Calculations on F atom adsorption on the (0001) surface of ruthenium metal (Ru) (P63/mmc, #194) (unreconstructed, with the A step (close-packed, with a square microfacet), on the vicinal (01-19) surface with terraces 10.5 Å wide on average, between A and B steps in turn, one F per 8.1 Å of step, with F at the step, bonded to 2 Ru of the step's edge) with RPBE on rescaled PBEsol geometries (remark: not checked against measurements) yield an energy relative to the most stable terrace site of -0.56 eV.
Calculations on a Ge–H defect pair (Ge(Si)–H(i)) in α-quartz silicon dioxide (P3221, #154) (charge +1) with r²SCAN yield a Bader charge of one O atom 0.9 Å from the defect center of -1.43 e, a Bader charge of one O atom 1.9 Å from the defect center of -1.43 e, a Bader charge of one O atom 2.4 Å from the defect center of -1.43 e, a Bader charge of one Si atom 2.6 Å from the defect center of 3.25 e, a Bader charge of one O atom 2.6 Å from the defect center of -1.42 e and a Bader charge of one O atom 2.9 Å from the defect center of -1.62 e.
With one-shot HSE06 on r2SCAN+rVV10 orbitals and geometries, we obtain for a free-standing (101)-oriented anatase TiO2 film (I41/amd, 3 cation layers thick) (bare) (remark: not checked against measurements) an E_surf (mean of both faces) of 0.56 J/m².
With r²SCAN, we obtain for an O atom (bonded to 2 In and 1 Zn; 3.00 Å from the defect) at interstitial H (charge -1; as H on metal; nearest metals In at 1.7 Å, Zn at 3.0 Å, Ga at 3.2 Å, Zn at 3.4 Å and Zn at 3.5 Å) in a-InGaZnO4 (cooling rate 270 K/ps) (remark: such values missed their lab check; a learned potential made the glass; usually not the lowest form at this charge) a ¹⁷O NMR quadrupolar coupling parameter C_Q of 5.95 MHz and an EFG asymmetry parameter η of 0.16.
With harmonic transition-state theory on rev-vdW-DF2, we obtain for the reaction CH3N* → CH3* + N* on Al/Rh-terminated RhAl(110) (remark: this method missed its lab check on barriers) a log10(k_f/s⁻¹) at 200 °C of -7.0, a log10(k_f/s⁻¹) at 300 °C of -3.5, a log10(k_f/s⁻¹) at 400 °C of -1.1 and a log10 of the reverse rate constant in s⁻¹ at 300 °C, per site at unit coverages of 2.1.
With DD-r2SCAN, we obtain for a Li substitutional on Hf (LiHf) in m-hafnia (net spin 1 μB at charge 0 and 0 μB at charge -1) (remark: such values missed their lab check) a relaxation energy in charge state 0, from the equilibrium geometry of charge state -1 of 1.48 eV, a Huang-Rhys parameter for charge state 0, from the relaxed geometry of charge state -1 of 43, an effective phonon energy ħΩ in charge state 0, along the 0/-1 configuration coordinate of 30 meV, a relaxation energy in charge state -1, from the equilibrium geometry of charge state 0 of 1.67 eV, a Huang-Rhys parameter for charge state -1, from the relaxed geometry of charge state 0 of 50 and an effective phonon energy ħΩ in charge state -1, along the 0/-1 configuration coordinate of 30 meV.
With harmonic transition-state theory on RPBE//rev-vdW-DF2, we obtain for the reaction MoH2Cp2* + H* → MoH2(Cp)* + CpH* on Mo(110) precovered with 4.6 H per nm² (1.75 nm² cell) (remark: the barrier may be too low, as DFT didn't follow the whole path; DFT didn't follow the whole path; may be too fast, as any rise to the separated fragments isn't counted) a 200 °C forward rate constant per site at unit coverages, log10(k/s⁻¹) of 0.3, a 300 °C forward rate constant per site at unit coverages, log10(k/s⁻¹) of 2.6 and a 400 °C forward rate constant per site at unit coverages, log10(k/s⁻¹) of 4.1.
With ωB97M-V//ωB97X-D3(BJ), we obtain for the ionizing electron–AuCl(C2H4) collision in the gas phase that yields the AuCl cation, a neutral C2H4 fragment and 2 free electrons (remark: not checked against measurements) a thermochemical threshold E_th(0 K) of 12.28 eV.
Calculations on a Zn atom (with a share of the trapped electrons; neighbours O at 1.94, 1.98 and 2.06 Å; nearest metal In at 2.85 Å; 4.37 Å from the defect) at interstitial H (charge -1; as a hydroxyl; nearest metals Zn at 2.3 Å, Zn at 2.4 Å, Zn at 2.4 Å, Zn at 2.5 Å and In at 2.8 Å) in In-Zn-O in the amorphous phase (In:Zn at. ratio 1:5) with r²SCAN (remark: such values missed their lab check; a learned potential made the glass; it may ionize in a larger cell; metals trap two of the electrons, and in HSE06 such forms are almost never as stable as charge +1) yield a ⁶⁷Zn C_Q of -19.1 MHz and an EFG asymmetry parameter η of 0.63.
Calculations on antimony replacing silicon at the Shockley partial of 30° character in silicon (Si) (Fd-3m, #227) (Burgers vector 1/6⟨112⟩, line along ⟨110⟩, glide plane (111), core structure: glide set, with its core atoms paired along the line, one defect per 15.4 Å of line) with dielectric-dependent r2SCAN hybrid on r2SCAN geometries (remark: the same calculation in r2SCAN missed its lab check) yield a binding energy to the dislocation in charge state +1 (positive = attractive) of 0.21 eV.
With PBE0-D3(BJ), we obtain for the gas-phase reaction NbHCl4 → NbCl3 + HCl (remark: not checked against measurements) a ΔH_rxn at 298 K of 161.3 kJ mol⁻¹ and a reaction entropy at 298 K and 1 bar of 166 J/(mol K).
With r2SCAN+rVV10, we obtain for one Mo atom on free-standing monolayer 1H-MoSe2 with two Se vacancies, one in each face and as close as they can be (remark: not checked against measurements; leaving the opening costs more) a penetration barrier through the sheet from the landing site of 1.67 eV.
With rev-vdW-DF2, we obtain for free-standing 1T-SnS2 monolayer with an C interstitial inside the layer (remark: depends on the cell's size; the same atoms are lower as another defect; such values missed their lab check) an E(1+/0) - E_VBM of 0.95 eV, an E_CBM - E(1+/0) of 0.54 eV, a (+1/0) charge transition level relative to the vacuum level of -6.00 eV, an E(0/1−) - E_VBM of 2.04 eV, an E_CBM - E(0/1−) of -0.56 eV and a (0/-1) charge transition level relative to the vacuum level of -4.91 eV.
Calculations on In-substituted wurtzite GaN (33.3% cation-site substitution) ((0001) film at -3% biaxial strain, one quasi-random Ga32In16N48 cell) with r2SCAN+rVV10 (remark: not checked against measurements) yield a √(C_33^D/ρ) of 7.61 km s⁻¹.
Calculations on the reaction Ru(tmm)(CO)3 → C7H5O3Ru* + H* (by C-H scission; Ru(tmm)(CO)3 = tricarbonyl(trimethylenemethane)ruthenium) at a full inhibitor layer of butanal (bound by butanal → C4H7O* + ½ H2; 4.0 per nm²) on clean tungsten (110) surface (1.48 nm² cell) with rev-vdW-DF2//r2SCAN+rVV10 (remark: not checked against measurements; an unconfirmed saddle; the inhibitors move aside, over an unknown barrier) yield a TS energy relative to separated reactants of 1.99 eV, an activation barrier from the adsorbed state of 2.32 eV and a ΔE_TS = E_TS(with inhibitor) − E_TS(without inhibitor), best site on each surface of 6.99 eV.
With optB88-vdW//r2SCAN+rVV10, we obtain for the reaction O-H* + Ta(NMe2)5 → O-Ta(NMe2)4* + HNMe2 (Ta(NMe2)5 = pentakis(dimethylamido)tantalum) on Cu2O(100) with 5.6 bridging OH/nm² (model of native copper oxide) (1.43 nm² cell) (remark: r2SCAN+rVV10 missed its lab check on barriers) an activation barrier from the adsorbed state of 0.35 eV and a TS energy relative to separated reactants of -0.87 eV.